DFT results

[r2SCAN meta-GGA] magnesium yttrium scandium oxide MgYSc2O (P4/mmm): E_f = -1.32 eV/atom
[r2SCAN meta-GGA] germanium ditelluride (Pbcn): E_f = 0.10 eV/atom
[r²SCAN+D3(BJ)] Cd2 S3 Se1 Zn2 (C2) (remark: doubtful: it includes the strain energy of another functional's geometry): E_f = -0.89 eV/atom
[PET-OMat-S (machine-learned potential)] Br1 Li2 N3 (P4/mbm): E_f = -0.52 eV/atom
[MACE-MPA-0 (machine-learned potential)] CdWS4 (I41/a): E_f = -0.43 eV/atom
[DFT-LDA] ordered Cs1.5Li1.5As (R-3m): E_f = -0.55 eV/atom
[RPA@r²SCAN] Cl1 Li1 O4 (I-42m): E_f = -0.52 eV/atom [expt.: Cl1 Li1 O4 (Pnma): formation enthalpy = -92 kcal/mol, or -0.665 eV/atom]
[DFT (PBEsol)] InAl2NAs2 (Immm): E_f = -0.15 eV/atom
[DFT (PBEsol)] In2AlAs3 (C2221): E_f = -0.27 eV/atom
[DFT (PBEsol)] magnesium lithium titanium selenide MgLi2TiSe4 (I-4): E_f = -1.11 eV/atom
[rVV10] LaScGeO5 (C2/c) (remark: doubtful: it includes the strain energy of another functional's geometry): E_f = -3.03 eV/atom
[r²SCAN+D3(BJ)] aluminium niobate (P2/c): E_f = -3.10 eV/atom
[HSE06+D3(BJ)] niobium(IV) selenide (P6_3/mmc): E_f = -0.96 eV/atom
[HSE06 hybrid DFT] Pt4Ag3 intermetallic (I4/mmm): E_f = -0.02 eV/atom
[AM05] Be1 Cd4 S2 Se3 (Imm2) (remark: doubtful: it includes the strain energy of another functional's geometry): E_f = -0.57 eV/atom
[r2SCAN meta-GGA] palladium silicide PdSi2 (Fm-3m): E_f = -0.14 eV/atom
[r²SCAN+rVV10] Ti8Mo2NiPt (I4/mmm): E_f = -0.27 eV/atom
[r2SCAN meta-GGA] scandium indium oxide ScInO3 (R-3): E_f = -2.82 eV/atom
[MACE-MPA-0 (machine-learned potential)] TiRhAl intermetallic (P6_3/mmc): E_f = -0.78 eV/atom
[HSE06 hybrid DFT] barium strontium silver sulfide Ba3SrAg4S6 (Cm): E_f = -1.37 eV/atom
[r2SCAN meta-GGA] zirconium tungsten boride ZrW3B4 (Pmm2): E_f = -0.50 eV/atom
[r2SCAN meta-GGA] Al2PSb (Pmc21): E_f = -0.45 eV/atom
[DFT-LDA] Al1 Li1 O8 Te2 (C2/m) (remark: doubtful: it includes the strain energy of another functional's geometry): E_f = -1.70 eV/atom
[rMS-RPBEl] ordered GaAs0.5Sb0.5 (P4/nmm): E_f = 0.03 eV/atom